{"formula": "low-density a-InGaZnO₄ model with ρ = 5.53 g·cm⁻³", "case": "O atom (bonded to 2 In and 1 Ga; 3.21 Å from the defect) at an O vacancy (charge +2; the missing O was bonded to 2 In and 1 Ga; nearest metals In at 2.4 Å, In at 2.5 Å, Ga at 2.9 Å, Ga at 3.0 Å and Zn at 3.1 Å)", "xc": "DFT (r2SCAN)", "remark": "such values missed their lab check; a learned potential made the glass", "¹⁷O quadrupolar coupling constant C_Q [MHz]": 5.42, "electric-field-gradient (EFG) asymmetry η": 0.40}
{"formula": "non-crystalline In–Ga–Zn oxide with [In]:[Ga]:[Zn] = 2:1:1", "case": "O atom (bonded to 2 In and 2 Zn; 3.84 Å from the defect) at interstitial H (charge -1; as H on metal; nearest metals Zn at 1.7 Å, Zn at 1.8 Å, In at 2.1 Å, In at 3.1 Å and In at 3.3 Å)", "xc": "HSE06 on r2SCAN geometries", "remark": "such values missed their lab check; a learned potential made the glass; usually not the lowest form at this charge", "¹⁷O quadrupolar coupling constant C_Q [MHz]": 1.83}
{"formula": "non-crystalline In–Ga–Zn oxide with [In]:[Ga]:[Zn] = 2:1:3", "case": "O atom (bonded to 1 In and 3 Zn; 3.57 Å from the defect) at interstitial H (charge -1; as a hydroxyl; nearest metals Zn at 2.3 Å, Zn at 2.4 Å, Zn at 2.5 Å, In at 2.5 Å and Zn at 2.7 Å)", "xc": "DFT (r2SCAN)", "remark": "such values missed their lab check; a learned potential made the glass; it may ionize in a larger cell; metals trap two of the electrons, and in HSE06 such forms are almost never as stable as charge +1; includes a lasting rearrangement of the glass", "¹⁷O quadrupolar coupling constant C_Q [MHz]": -3.00, "electric-field-gradient (EFG) asymmetry η": 0.36}
{"formula": "In-Ga-O in the amorphous phase (In:Ga at. ratio 1:1)", "case": "O atom (bonded to 4 In; to 3 In without the defect; 2.98 Å from the defect) at an O vacancy holding one H (charge +1; as H on metal; the missing O was bonded to 1 In and 2 Ga; nearest metals Ga at 1.7 Å, In at 2.2 Å, Ga at 2.8 Å, In at 3.4 Å and Ga at 3.6 Å)", "xc": "DFT (r2SCAN)", "remark": "such values missed their lab check; a learned potential made the glass; includes a lasting rearrangement of the glass", "¹⁷O quadrupolar coupling constant C_Q [MHz]": -3.65, "electric-field-gradient (EFG) asymmetry η": 0.71}
{"formula": "non-crystalline In–Ga–Zn oxide with [In]:[Ga]:[Zn] = 1:1:2", "case": "O atom (bonded to 2 In, 1 Ga and 1 Zn; 3.76 Å from the defect) at interstitial H (charge -1; as H on metal; nearest metals Zn at 1.8 Å, In at 1.9 Å, Zn at 2.9 Å, Ga at 3.0 Å and Zn at 3.2 Å)", "xc": "HSE06 on r2SCAN geometries", "remark": "such values missed their lab check; a learned potential made the glass; usually not the lowest form at this charge", "¹⁷O quadrupolar coupling constant C_Q [MHz]": 3.11}
{"formula": "non-crystalline In–Ga–Zn oxide with [In]:[Ga]:[Zn] = 3:1:1", "case": "O atom (bonded to 3 In and 1 Ga; 3.34 Å from the defect) at interstitial H (charge +1; as a hydroxyl; nearest metals In at 2.4 Å, In at 2.8 Å, Zn at 2.8 Å, In at 2.8 Å and In at 2.9 Å)", "xc": "HSE06 on r2SCAN geometries", "remark": "such values missed their lab check; a learned potential made the glass", "¹⁷O quadrupolar coupling constant C_Q [MHz]": -2.20}
{"formula": "amorphous In-Ga-Zn oxide (In:Ga:Zn = 3:1:2)", "case": "O atom (bonded to 1 In and 3 Zn; to 1 In and 4 Zn without the defect; 2.86 Å from the defect) at an O vacancy (charge 0; the missing O was bonded to 2 In, 1 Ga and 1 Zn; nearest metals In at 1.5 Å, In at 1.7 Å, Ga at 2.3 Å, Zn at 2.9 Å and Ga at 3.4 Å)", "xc": "HSE06 on r2SCAN geometries", "remark": "such values missed their lab check; a learned potential made the glass; includes a lasting rearrangement of the glass", "¹⁷O quadrupolar coupling constant C_Q [MHz]": -1.42}
{"formula": "In-Zn-O in the amorphous phase (In:Zn at. ratio 1:5)", "case": "O atom (bonded to 4 Zn; 3.07 Å from the defect) at an O vacancy holding two H (charge 0; as two H on metals; the missing O was bonded to 1 In and 3 Zn; nearest metals Zn at 2.0 Å, Zn at 2.1 Å, In at 2.4 Å, Zn at 2.6 Å and Zn at 2.6 Å)", "xc": "DFT (r2SCAN)", "remark": "such values missed their lab check; a learned potential made the glass", "¹⁷O quadrupolar coupling constant C_Q [MHz]": 3.45, "electric-field-gradient (EFG) asymmetry η": 0.47}